compound & symmetry & system & theory & remark & γ$_{surf}$ [J m⁻²] & measured \\
\hline
NbWMo & Fmm2 & (010) slab, 9.0 Å thin film & DFT (PBE) & doubtful: it includes the strain energy of another functional's geometry & 2.8 & - \\
nickel trialuminide (NiAl$_{3}$) & C2/m & (010) slab, 6.9 Å thin film & DFT (r2SCAN) & doubtful: it includes the strain energy of another functional's geometry & 1.3 & - \\
LiAg & I41/amd & (001) surface, 7.5 Å film & PBE+D4 & doubtful: it includes the strain energy of another functional's geometry & 0.9 & - \\
L12 PdPt$_{3}$ & - & (111) slab, 6.9 Å thin film & DFT (PBE) & - & 1.5 & - \\
Al3Ni2 & R-3m & (10-11) surface, 9.5 Å film & EAM (force field) & - & 1.6 & - \\
monoclinic hafnium(IV) oxide & P2$_{1}$/c & (001) slab, 5.3 Å thin film & DFT (PBE) & doubtful: a label or description may not fit the structure that was computed & 1.2 & - \\
elemental iron (Fe) & Fm-3m & (111) slab, 5.9 Å thin film & revPBE & doubtful: it includes the strain energy of another functional's geometry & 2.3 & Fe (phase not stated): mean surface energy = 2.1 J/m² (generally measured just below melting point) \\
ZrO2 & Pca21 & (100) surface, 5.3 Å film & DFT-LDA & doubtful: it includes the strain energy of another functional's geometry & 1.6 & ZrO2 (monoclinic, P21/c): mean surface energy = 2.9 J/m² (surface enthalpy, hydrated surface, averaged over facets, calorimetry on nanoparticles) \\
wurtzite mercury(II) sulfide & P6$_{3}$mc & (10-10) slab, 11.0 Å thin film & PET-MAD-S 1.6 (machine-learned potential) & - & 0.2 & - \\
InCu$_{3}$O$_{2}$ & P2 & (100) slab, 13.7 Å thin film & DFT (PBE) & - & 0.4 & - \\
Na2Zn & I4/mcm & (101) surface, 11.2 Å film & MACE-MPA-0 (machine-learned potential) & - & 0.2 & - \\
chalcopyrite CGSe & - & (110) slab, 4.0 Å thin film & DFT-LDA & doubtful: it includes the strain energy of another functional's geometry & 0.5 & - \\
V2Cl & C222 & (001) surface, 23.0 Å film & DFT-LDA & doubtful: it includes the strain energy of another functional's geometry & 4.4 & - \\
ordered PtGe$_{0.5}$Si$_{0.5}$ & Pmc2$_{1}$ & (010) slab, 12.0 Å thin film & PET-MAD-S 1.6 (machine-learned potential) & - & 1.8 & - \\
In$_{3}$GaAs$_{2}$Sb$_{2}$ & Cm & (010) slab, 6.6 Å thin film & DFT (PBEsol) & - & 0.5 & - \\
LaIr$_{2}$Si$_{2}$ & I4/mmm & (100) slab, 6.2 Å thin film & DFT (PBE) & - & 1.7 & - \\
In$_{2}$GaPSb$_{2}$ & Imm2 & (010) slab, 6.7 Å thin film & DFT (PBE) & - & 0.5 & - \\
HfNbC$_{2}$ & P-6m2 & (11-20) slab, 8.0 Å thin film & DFT (r2SCAN) & - & 3.5 & - \\
ordered W$_{0.5}$Mo$_{0.5}$Si$_{2}$ & C2/m & (100) slab, 8.1 Å thin film & DFT (PBEsol) & - & 2.6 & - \\
ditantalum pentoxide (Ta$_{2}$O$_{5}$) & Cmmm & (010) slab, 19.5 Å thin film & SevenNet-l3i5 (machine-learned potential) & - & 0.7 & - \\
MoAl12 & Im-3 & (001) surface, 11.3 Å film & CHGNet 0.3.0 (machine-learned potential) & - & 0.6 & - \\
FeCo2Pt3 & P4/mmm & (110) surface, 7.5 Å film & DFT (PBEsol) & - & 2.5 & - \\
CaMg & Cmmm & (100) slab, 3.9 Å thin film & PBE+D3 & doubtful: it includes the strain energy of another functional's geometry & 0.7 & - \\
CuPt-ordered Ga$_{0.5}$Al$_{0.5}$As & R3m & (11-20) slab, 6.0 Å thin film & PET-OMAD-S (machine-learned potential) & - & 0.7 & - \\
LaSO & Cmce & (110) slab, 10.9 Å thin film & PET-MAD-S 1.6+D3(BJ) (machine-learned potential) & - & 1.2 & - \\
zircon-type yttrium(III) phosphate & - & (110) slab, 4.9 Å thin film & DFT-LDA & - & 1.2 & - \\
TiVSi$_{4}$ & F222 & (110) slab, 4.1 Å thin film & SevenNet-0 (machine-learned potential) & - & 1.6 & - \\
In$_{2}$GaSb$_{3}$ & Imm2 & (100) slab, 9.0 Å thin film & PET-OMat-S (machine-learned potential) & - & 0.4 & - \\
BaMn2Sb2 & I4/mmm & (101) surface, 4.2 Å film & DFT (PBEsol) & not the ground state & 0.7 & - \\
Fe2PtNi & Pmmm & (110) surface, 8.6 Å film & DFT (PBE) & - & 1.9 & - \\
ordered Ge$_{0.5}$Si$_{0.5}$O$_{2}$ & Cmmm & (010) slab, 15.3 Å thin film & rigid-ion Morse (force field) & - & 1.9 & - \\
trigonal tellurium & P3$_{1}$21 & (0001) slab, 5.9 Å thin film & DFT (PBEsol) & - & 0.2 & - \\